According to r2SCAN on HSE06 geometries, the N(C)–Mg(C) complex in cubic diamond (carbon) (charge +1, spin 1, about C3v symmetry, nucleus: C with 4 C at 1.49 to 1.56 Å, 1.49 Å from the atom with the most spin, mean of 6 alike) (remark: in a test radical the isotropic part was over 25% off the all-electron value) has an isotropic ¹³C hyperfine coupling a of -5.99 MHz and an axial ¹³C hyperfine coupling b (A∥ = a + 2b) of 1.44 MHz.
At the hybrid DFT (HSE06) level, the P(C)–Mg(Si) complex in 4H-silicon carbide (4H polytype, charge +2, spin 3/2, on the quasi-cubic site of C and the quasi-cubic site of Si, about C3v symmetry, nucleus: C with 3 Si at 1.85 to 1.89 Å and 1 Mg at 2.09 Å, with the most spin, mean of 3 alike) shows an isotropic ¹³C hyperfine coupling a of 16.9 MHz, an axial ¹³C hyperfine coupling b (A∥ = a + 2b) of 17.3 MHz, a net spin on the atom (in its Voronoi cell) of 0.556 electrons, a net s spin on the atom (in its PAW sphere) of 0.017 electrons and a net p spin on the atom (in its PAW sphere) of 0.301 electrons.
According to hybrid DFT (HSE06), C on N's site next to O on N's site in BN in F-43m (charge +1, spin 1/2, about C1 symmetry, nucleus: C with 4 B at 1.53 to 1.72 Å, part of the defect and with the most spin) has an isotropic ¹³C hyperfine coupling a of 10.9 MHz, an axial ¹³C hyperfine coupling b (A∥ = a + 2b) of 42.1 MHz, a net spin on the atom (in its Voronoi cell) of 0.357 electrons, a net s spin on the atom (in its PAW sphere) of 0.009 electrons and a net p spin on the atom (in its PAW sphere) of 0.233 electrons.
At the DD-PBE0 on HSE06 geometries level, the Ti(Hf)–C(O) complex in ferroelectric orthorhombic hafnium dioxide (charge +1, spin 1/2, on the O site with 3 Hf at a mean 2.10 Å, about C1 symmetry, nucleus: C with 1 O at 1.41 Å, 1 Ti at 1.94 Å and 1 Hf at 2.28 Å, part of the defect and with the most spin) (remark: this charge is never the stable one; the electron may be partly the host's own) shows an isotropic ¹³C hyperfine coupling a of 57.9 MHz, an axial ¹³C hyperfine coupling b (A∥ = a + 2b) of 54.8 MHz and a net spin on the atom (in its Voronoi cell) of 0.620 electrons.
At the DD-PBE0 on HSE06 geometries level, the C(Ge)–Bi(Ge) complex in germanium (Ge) (at the measured lattice, charge 0, spin 1/2, about C3v symmetry, nucleus: C with 3 Ge at 2.03 to 2.04 Å and 1 Bi at 2.56 Å, part of the defect and with the most spin) shows an isotropic ¹³C hyperfine coupling a of 141 MHz, an axial ¹³C hyperfine coupling b (A∥ = a + 2b) of 25.1 MHz and a net spin on the atom (in its Voronoi cell) of 0.289 electrons.
According to r2SCAN on HSE06 geometries, the Li(i)–C(O) complex in β-gallia in C2/m, #12 (charge 0, spin 1/2, on the O site with 4 Ga at a mean 2.01 Å, about C1 symmetry, nucleus: C with 4 Ga at 1.92 to 2.23 Å and 1 Li at 2.17 Å, part of the defect and with the most spin) (remark: this charge is never the stable one; in a test radical the isotropic part was over 25% off the all-electron value) has an isotropic ¹³C hyperfine coupling a of 110 MHz and an axial ¹³C hyperfine coupling b (A∥ = a + 2b) of 60.1 MHz.